Computed values

With r²SCAN, we obtain for a neutral vacant nitrogen site (VN) (next to 3 Ge and 1 In) in Zn3In2Ge3N8 (#35) (32-site supercell) a mean outward relaxation of the nearest neighbours around the defect of -0.049 Å and a displacement d_max of the most displaced host atom of 0.499 Å.
With LDA, we obtain for a two-dimensional (2D) nanosheet of stibnite Sb2S3 (#62) (2-layer) a conduction-band effective mass of 0.25 m_0.
With r²SCAN, we obtain for the (110) surface of Zr2MnRh (P4/mmm) (6.8 Å film) (remark: doubtful) a density of electronic states g(E) within roughly 0.2 eV on either side of the Fermi level of 0.897 states/eV per atom.
Calculations on LaTiPt2Zn (I-4m2) with HSE yield a density of electronic states g(E) within roughly 0.2 eV on either side of the Fermi level of 0.676 states/eV per atom.
Calculations on a neutral thallium-on-tin antisite defect (TlSn) in thallium copper tin selenide Tl2Cu2SnSe4 (#42) (36-atom supercell, referenced to the pure elements) with HSE (remark: doubtful: it includes the strain energy of another functional's geometry) yield a formation energy of 1.38 eV.
With GGA-PBEsol, we obtain for Li3Hg2In3Se3S5 (#1) a longitudinal sound velocity v_l (polycrystalline) of 3.496 km s⁻¹, an aggregate shear-wave velocity V_S of 1.731 km s⁻¹ and a θ_D from the mean sound velocity of 199.7 K.
Calculations on B8N3P4As (#25) with r²SCAN yield a ΔE_f of -0.26 eV atom⁻¹.
With r²SCAN, we obtain for the (001) surface of titanium chromium nitride Ti3Cr2N5 (#71) (7.3 Å thin film) a density of electronic states g(E) within roughly 0.2 eV on either side of the Fermi level of 0.332 states/eV per atom, a spin polarization near the Fermi level of -41.76 % and a maximum site-projected spin moment of 2.575 Bohr magnetons.
With HSE, we obtain for Ti substituting for Mo in Mo3Se4 (R-3) (1 in 12) a calculated largest eigenvalue gap in the neighborhood of the Fermi level of 0.307 eV and a calculated gap between the highest occupied and lowest unoccupied levels of 0.307 eV. Experimentally, undoped Mo3Se4 (Chevrel phase, R-3) has a band gap of 0 eV (a metal, no gap).
Calculations on iron on the palladium site (FePd) in palladium selenide Pd3Se8 (#148) (1 of 9 replaced) with GGA-PBEsol (remark: doubtful: the cells may differ in a second way, such as a distortion that only some of them made, so their differences needn't come from the stated change) yield a density of electronic states g(E) within roughly 0.4 eV on either side of the Fermi level of 0.556 states/eV per atom.
With GGA-PBEsol, we obtain for ordered Mg0.5Zn0.5Te (#31) an incompressibility of 43 GPa.
Calculations on HfSn4SSe9 (#8) with rVV10 yield an average volume per atom of 26.6 Å^3/atom.
Calculations on antimony on the silicon site (SbSi) in HP-clinoenstatite MgSiO3 (1 of 12 replaced) with MS0 yield a calculated largest eigenvalue gap in the neighborhood of the Fermi level of 2.693 eV and a calculated gap between the highest occupied and lowest unoccupied levels of 0.957 eV. As measured, undoped MgSiO3 (enstatite, Pbca) has a band gap of 8.8 eV (300 K, normal-incidence specular reflectance).
Calculations on mercury on the cadmium site (HgCd) (site 3 of 4) in MgCd2STe2 (#8) (1 of 12 replaced) with HSE yield an a-axis lattice constant of 16.40 Å, a b-axis lattice constant of 4.465 Å, a lattice constant c of 10.62 Å, a mean distance between the dopant and its 4 nearest neighbours of 2.809 Å and a per-atom volume change ΔV/V_0 of 0.006 %.
With GGA-PBEsol, we obtain for intermetallic RhNi3(111) (#221) (6.2 Å thin film) a net magnetization of 0.76 μB per atom.
With HSE, we obtain for ScZrCu10 (Pmmm) a density of electronic states g(E) within roughly 0.4 eV on either side of the Fermi level of 0.488 states/eV per atom.
With HSE12s, we obtain for the yttrium telluride YTe2 (#129) a calculated bandgap of 0.00 eV.
Calculations on ordered Zr0.5Ti0.5MoGe (#31) with r²SCAN yield an average distance d_avg from Ti to the 15 nearest atoms of 3.082 Å.
Calculations on niobium on the vanadium site (Nb_V) in intermetallic Ta5VSn2 (#115) (1 of 4 replaced) with HSE yield a substitution energy of -0.37 eV.
Calculations on a neutral In vacancy in Sc2InN3 (Pmmm) (24-atom cell) with LDA (remark: doubtful: the moment doesn't fit the electron count, so bands are partly filled on this k-mesh) yield a total magnetization of the cell of 1.817 Bohr magnetons and a maximum site-projected spin moment of 0.242 Bohr magnetons.
Calculations on a neutral Si vacancy (site 1 of 4) in HfTiSi4 (Pmma) (48-atom cell) with optB88-vdW yield a density of electronic states g(E) within roughly 0.4 eV on either side of the Fermi level of 0.258 states/eV per atom.
With vdW-DF-cx, we obtain for a neutral tin-on-lead antisite defect (SnPb) (site 1 of 4) in lead cadmium tin selenide Pb4Cd3SnSe8 (#6) (32-atom supercell, referenced to the pure elements) (remark: doubtful: it includes the strain energy of another functional's geometry) a formation energy of 0.27 eV.
Calculations on a neutral vacant phosphorus site (VP) in Zr4PN2 (#63) (28-site supercell) with r²SCAN yield a density of electronic states g(E) within roughly 0.4 eV on either side of the Fermi level of 0.451 states/eV per atom.
With r²SCAN, we obtain for a neutral zirconium-on-aluminum antisite defect (ZrAl) in L12 ZrAl3 (#221) (32-site supercell) a density of electronic states g(E) within roughly 0.4 eV on either side of the Fermi level of 0.392 states/eV per atom.
Calculations on the copper mercury fluoride CuHgF5 (#12) with r²SCAN yield an a-axis lattice constant of 7.575 Å, a b-axis lattice constant of 8.027 Å and a lattice constant c of 3.794 Å.
Calculations on the magnesium vanadium iodide Mg2VI6 (#162) with PET-OMat-S+D3(BJ) (machine-learned potential) yield an incompressibility of 18 GPa.
Calculations on a neutral Sc vacancy in SrScAs (P4/nmm) (48-atom cell) with r²SCAN yield a mean outward relaxation of the nearest neighbours around the defect of -0.082 Å and a displacement d_max of the most displaced host atom of 0.298 Å.
With GGA-PBEsol, we obtain for the (001) surface of Al2Ge2O7 (C2/c) (4.6 Å film) a surface formation energy of 1.45 J m-2.
Calculations on selenium on the tellurium site (SeTe) (next to 3 Cr and 1 Mn) in chromium manganese telluride Cr3Mn3Te8 (#166) (1 of 16 replaced) with r²SCAN yield a density of electronic states g(E) within roughly 0.4 eV on either side of the Fermi level of 0.225 states/eV per atom, a spin polarization near the Fermi level of 99.68 %, a total magnetization of the cell of 46 Bohr magnetons and a maximum site-projected spin moment of 4.417 Bohr magnetons.
With GGA-PBEsol, we obtain for the (001) surface of cesium gallium bromide CsGaBr4 (#62) (10.0 Å thin film) a surface formation energy of 0.04 J m-2.
Calculations on the (001) surface of vanadium selenide V2Se3 (#2) (7.8 Å thin film) with HSEsol (remark: not the ground state; doubtful: this k-mesh is coarse for a metal) yield an E_vac − E_VBM of 5.65 eV.
Calculations on iron on the manganese site (FeMn) (site 1 of 2) in cesium manganese selenide Cs2Mn3Se4 (#72) (1 of 12 replaced) with r²SCAN (remark: not the ground state) yield an a-axis lattice constant of 6.285 Å, a b-axis lattice constant of 12.04 Å, a lattice constant c of 14.68 Å, a mean distance between the dopant and its 4 nearest neighbours of 2.507 Å and a per-atom volume change ΔV/V_0 of -0.668 %.